Computed values

According to DD-r2SCANH with spin-orbit coupling, Ruddlesden–Popper Ti2Sr3O7 has an excess of the least direct gap over the band gap by DD-r2SCANH of 0.26 eV.
According to DD-r2SCANH with spin-orbit coupling, Bi3B5O12 (space group Pnma) has an excess of the least direct gap over the band gap by DD-r2SCANH of 0.07 eV.
According to DD-r2SCANH with spin-orbit coupling, Li2In2SiS6 (space group Cc) has an excess of the least direct gap over the band gap by DD-r2SCANH of 0.00 eV.
According to DD-r2SCANH with spin-orbit coupling, MgCaSrAs2 (space group Cmc2_1) has an excess of the least direct gap over the band gap by DD-r2SCANH of 0.30 eV.
At the DD-r2SCANH with spin-orbit coupling level, lead chromate oxide (Pb2CrO5) (space group C2/m) shows an excess of the least direct gap over the band gap by DD-r2SCANH of 0.35 eV.
At the DD-r2SCANH with spin-orbit coupling level, 1:2 ordered perovskite barium magnesium niobate shows an excess of the least direct gap over the band gap by DD-r2SCANH of 0.22 eV.
At the DD-r2SCANH with spin-orbit coupling level, CaSnGeO5 (space group C2/c) shows an excess of the least direct gap over the band gap by DD-r2SCANH of 0.02 eV.
At the DD-r2SCANH with spin-orbit coupling level, Mg4Te3S (space group P-43m) shows an excess of the least direct gap over the band gap by DD-r2SCANH of 0.00 eV.
At the DD-r2SCANH with spin-orbit coupling level, gittinsite (ZrCaSi2O7) shows an excess of the least direct gap over the band gap by DD-r2SCANH of 0.00 eV.
At the DD-r2SCANH level, thulium borate (TmBO3) (space group Ama2) (remark: 4f levels left out) shows an excess of the least direct gap over the band gap by DD-r2SCANH of 0.77 eV.
According to DD-r2SCANH with spin-orbit coupling, LaBiO2I2 (space group Pmma) has an excess of the least direct gap over the band gap by DD-r2SCANH of 0.08 eV.
At the DD-r2SCANH with spin-orbit coupling level, GeNb2O6 (space group Cc) shows an excess of the least direct gap over the band gap by DD-r2SCANH of 0.05 eV.